DFT results

NbPd8 in I4/mmm by PET-OMAD-S (machine-learned potential) => formation energy -0.31 eV/atom
Na2 Nb2 S1 Se3 in P3m1, No. 156 by GGA-PBEsol => lowest optical phonon at the zone centre (negative if imaginary) 41.92 cm⁻¹
Hf1 S3 Se1 Zr1 in Cm, No. 8 by r2SCAN+D3(BJ) => calculated band gap 0.92 eV
TiAl7 in C2/m, neutral Ti interstitial, 32-atom cell, Al-rich by GGA-PBEsol => formation energy 2.68 eV
As1 Cu3 S4 in P-43m, No. 215, substitutional Pb impurity at the Cu site, site fraction 1/12 by BEEF-vdW (remark: doubtful: it includes the strain energy of another functional's geometry) => substitution energy 0.65 eV
Hf2Rh6C in Fm-3m, neutral O interstitial, 36-atom cell, from the pure elements by LDA (remark: doubtful: it includes the strain energy of another functional's geometry) => formation energy -0.75 eV
Ge2 Mn1 in I4/mcm, No. 140 by r²SCAN => density of states within about 0.4 eV of the Fermi level 0.448 states/eV per atom, spin polarisation near the Fermi level -15.71 %, largest spin moment on one atom 2.504 μB
Ce1 Ge3 Ir1 in I4mm, No. 107 by GGA-PBEsol => lattice constant a 4.371 Å, lattice constant c 9.962 Å, density 9.601 g/cm³, mean distance to the nearest neighbour 2.556 Å, shortest distance between two atoms 2.376 Å [experimental value: a = 4.409 Å (BaNiSn3 type)]
Se1 Te7 Ti1 Zr3 in P3m1, No. 156, neutral Ti-on-Te antisite (site 2 of 7), 36-atom host supercell, chemical potentials taken from the elemental phases by HSE06+D3(BJ) (remark: doubtful: it includes the strain energy of another functional's geometry) => formation energy 4.39 eV
O3 Os1 Tl1 in R-3, No. 148, neutral Tl-on-Os antisite, 40-atom host supercell, chemical potentials taken from the elemental phases by r²SCAN => formation energy -0.43 eV
Hf1 Nb1 Zr3 in P-1, No. 2, (010) surface plane, slab thickness = 14.0 Å by r2SCAN+SOC => density of states within about 0.2 eV of the Fermi level 1.229 states/eV per atom
C3 N1 Se4 Y8 in R-3m, No. 166, substitutional P impurity at the Se site (site 1 of 2), site fraction 1/8 by GGA-PBEsol => density of states within about 0.4 eV of the Fermi level 0.113 states/eV per atom
uranium dibismuthide (UBi₂) in P4/nmm, No. 129, substitutional Mg impurity at the Bi site (5-fold site), 6.25% Mg substitution by GGA-PBEsol (remark: not the ground state) => density of states within about 0.4 eV of the Fermi level 2.402 states/eV per atom, spin polarisation near the Fermi level 78.43 %, net spin moment of the cell 17.83 μB, largest spin moment on one atom 2.171 μB
Ni2 Si2 Zr1 in I4/mmm, No. 139, substitutional Mg impurity at the Ni site, site fraction 1/10 by optB88-vdW (remark: doubtful: it includes the strain energy of another functional's geometry) => substitution energy 1.51 eV
Bi2 Sb1 Sr4 in I-42d, No. 122, substitutional Sn impurity at the Sb site, site fraction 1/4 by vdW-DF3-opt1 (remark: doubtful: it includes the strain energy of another functional's geometry) => substitution energy 1.26 eV
indium vanadate-V, substitutional Zn impurity at the In site, site fraction 1/4 by HISS => calculated widest gap near the Fermi level 2.245 eV, calculated gap between filled and empty levels 0.612 eV, net spin moment of the cell 1 μB, largest spin moment on one atom 0.461 μB